1. unsupported (111) nanosheet comprising 5 cationic layers of m-ZrO₂ (P21/c), with 2 × (O replaced by NH) on each face per 49 Å² cell: LDA on r2SCAN+rVV10 geometries (remark: not checked against measurements; sensitive to the arrangement of H) vacuum-level difference ΔE_vac between the two sides (absolute value) 0.00 eV
2. a free-standing (-111) film of 5 cation layers cut from monoclinic (P21/c) HfO2, with 3 NH3 taken up on each face per 44 Å² cell: PBEsol on r2SCAN+rVV10 geometries (remark: not checked against measurements; sensitive to the arrangement of H) vacuum-level difference ΔE_vac between the two sides (absolute value) 0.01 eV